* (112̄0)-oriented PdAl₄Si surface [No. 166], 4.2 Å film: PET-OMat-S (machine-learned potential) surface energy γ 1.01 J/m2
* (010)-oriented In₄AlP₂As₃ surface [No. 8], 6.3 Å film: GGA-PBEsol surface energy γ 0.69 J/m2
* (001)-oriented W₂Mo₅ surface [No. 139], 11.0 Å film: HSE (remark: doubtful: it includes the strain energy of another functional's geometry) surface energy γ 3.75 J/m2
* (010)-oriented Ta₂VO₆ surface [No. 12], 3.7 Å film: rev-vdW-DF2+U+SOC (remark: doubtful: it includes the strain energy of another functional's geometry) surface energy γ 1.08 J/m2
* (100)-oriented Rh₂PdSn surface [No. 139], 8.1 Å film: r2SCAN+rVV10 (remark: doubtful: it includes the strain energy of another functional's geometry) surface energy γ 2.00 J/m2
* (112̄0)-oriented SrCuSb surface [No. 194], 8.9 Å film: optPBE-vdW (remark: doubtful: it includes the strain energy of another functional's geometry) surface energy γ 0.84 J/m2
* (110)-oriented Sc₂RuCo surface [No. 123], 8.8 Å film: r²SCAN surface energy γ 2.09 J/m2
* (100)-oriented CsLi₂Sb surface [No. 59], 14.3 Å film: GGA-PBEsol surface energy γ 0.47 J/m2
* (001)-oriented Cr₂Al₃ surface [No. 213], 8.1 Å film: GGA-PBEsol (remark: doubtful) surface energy γ 2.00 J/m2
* (001)-oriented NaPoSe₂ surface [No. 141], 11.9 Å film: r2SCAN+SOC (remark: doubtful: it includes the strain energy of another functional's geometry) surface energy γ 0.31 J/m2
* SrH2PbO2Br2 [Cm], (010) surface, 10.1 Å film: GGA-PBEsol surface energy γ 0.45 J/m2
* (112̄0)-oriented Ni₂SnSb surface [No. 187], 9.8 Å film: vdW-DF (remark: doubtful: it includes the strain energy of another functional's geometry) surface energy γ 1.04 J/m2
* TaPd3 [P21/m], (001) surface, 9.0 Å film: HISS (remark: doubtful: it includes the strain energy of another functional's geometry) surface energy γ 2.02 J/m2
* (100)-oriented Au₂Ag₃Zn₆ surface [No. 12], 6.2 Å film: HSE (remark: doubtful: it includes the strain energy of another functional's geometry) surface energy γ 0.71 J/m2
* (112̄0)-oriented Rb₄PtAs₂ surface [No. 166], 5.8 Å film: MS-B86bl (remark: doubtful: it includes the strain energy of another functional's geometry) surface energy γ 0.16 J/m2
* (100)-oriented Zr₂PtSi₂Ge surface [No. 31], 8.1 Å film: PET-OMat-S (machine-learned potential) surface energy γ 1.37 J/m2
* (110)-oriented AgCu₇ surface [No. 123], 7.4 Å film: r²SCAN surface energy γ 1.53 J/m2
* Sc2As [P-62m], (10-10) surface, 6.3 Å film: DFT-LDA surface energy γ 1.42 J/m2
* Sc2SnN [P63/mmc], (11-20) surface, 6.5 Å film: GGA-PBEsol surface energy γ 1.63 J/m2
* (100)-oriented SrAu₂Sn₂ surface [No. 129], 4.6 Å film: r²SCAN surface energy γ 0.61 J/m2
* Pt2Cu13 [P-1], (010) surface, 10.7 Å film: SG4 (remark: doubtful: it includes the strain energy of another functional's geometry) surface energy γ 2.16 J/m2
* (001)-oriented Ir₂Ni surface [No. 62], 3.9 Å film: DFT-LDA (remark: doubtful: it includes the strain energy of another functional's geometry) surface energy γ 3.35 J/m2
* (100)-oriented Ni₂CuIn surface [No. 139], 5.8 Å film: SevenNet-0 (machine-learned potential) surface energy γ 1.33 J/m2
* (112̄0)-oriented TlCdInBr₆ surface [No. 149], 3.5 Å film: r²SCAN surface energy γ 0.11 J/m2